DFT results

DFT-r2SCAN run on Ta2RuRh (Fm-3m, No. 225) finished: density of electronic states g(E) within roughly 0.2 eV on either side of the Fermi level = 1.373 states/eV per atom, mean carrier speed at the Fermi energy = 3.375 10⁵ m/s, direction-averaged Drude plasma frequency = 5.848 eV, orientation-averaged ρλ product = 5.990 10⁻¹⁶ Ω m²
rMGGAC run on Al3As2Sb (P3m1, No. 156) finished: hole effective mass (harmonic mean over directions) = 0.351 m_e